Simulation summary

Formula & Case & Theory & Remark & ΔE$_{VBM}$ with respect to the wurtzite phase (aligned at anion sites) [eV] & Conduction band edge position relative to the wurtzite conduction band edge, aligned at the anions [eV] \\
\hline
zb-AlN:Sc with Sc on 16.7% of cation sites & zero stress, one Al$_{40}$Sc$_8$N$_{48}$ special quasirandom structure (SQS) & HSE06 on r2SCAN+rVV10 geometries & not checked against measurements & -0.24 & -0.77 \\